DFT results

In experiments on LaB6 (Pm-3m), the formation enthalpy is -400.4 kJ/mol (298 K, solution calorimetry in Pt). At the GGA-PBEsol level, cubic LaB₆ in Pm-3m shows an energy of formation of -0.56 eV per atom.
When MnF2 (P42/mnm) is measured, the formation enthalpy is -803 kJ/mol (298 K). At the r2SCAN0 level, rutile MnF₂ in P4₂/mnm shows an energy of formation of -3.19 eV per atom.
When ThSi (Pnma) is measured, the formation enthalpy is -126 kJ/mol (298 K). According to optB88-vdW, ThSi in Pnma has an energy of formation of -0.65 eV per atom.
According to revPBE, BaNd2Ti3O10 in P21/m has an energy of formation of -3.06 eV per atom.
As measured, OsSe2 (Pa-3) has a formation enthalpy of -120.1 kJ/mol (298.15 K). According to HSE06, corrected for spin-orbit coupling, cubic OsSe₂ in Pa-3 has an energy of formation of -0.34 eV per atom.
At the PBE+D3 level, beta-pyrochlore KOs₂O₆ shows an energy of formation of -1.21 eV per atom.
When ZnSe (F-43m) is measured, the formation enthalpy is -163.2 kJ/mol, or -0.8457 eV/atom (298 K). At the GGA-PBEsol level, zinc-blende ZnSe in F-43m shows an energy of formation of -0.67 eV per atom.
At the BEEF-vdW level, monoclinic Nb₃Se₅Cl₇ in P2₁/m shows an energy of formation of -1.08 eV per atom.